Computed values

Formula, Symmetry, Case, Method, Total spin magnetic moment of the cell [Bohr magnetons], Maximum spin magnetic moment on a single atom [Bohr magnetons]
Hf2MoO6, C2/m, "V substituting for Hf, 12.5% V", PBEsol, 8.999, 1.486